Simulation summary

Heusler AgAuZn2 by r2SCAN -> heat of formation -0.16 eV/atom
Ag2SiTe2Se (space group Cmc21) by HSEsol -> heat of formation -0.19 eV/atom
trigonal Nb2V4O9 (space group P-3c1) by r2SCAN+U -> heat of formation -2.61 eV/atom
trigonal TmAgTe2 (space group P3m1) by r2SCAN+rVV10 -> heat of formation -1.01 eV/atom
trigonal Pd6BH3 (space group P31m) by r2SCAN -> heat of formation -0.14 eV/atom
tetragonal FeNi4 (space group I4/m) by r2SCAN -> heat of formation -0.06 eV/atom
V2W2O11 (space group P-1), no spin by r2SCAN+U -> heat of formation -2.23 eV/atom
hexagonal YNb3O6 (space group P6_3/mcm) by r2SCAN -> heat of formation -2.99 eV/atom
trigonal Ca2Lu3N4 (space group P-3m1) by r2SCAN -> heat of formation -1.64 eV/atom
hexagonal SrGaC3 (space group P6/mmm) by r2SCAN -> heat of formation -0.29 eV/atom
tetragonal Ni11BeGe4 (space group I4_1/amd) by r2SCAN -> heat of formation -0.25 eV/atom
Li3Mn3Sn2 (space group Cmmm) by r2SCAN -> heat of formation -0.21 eV/atom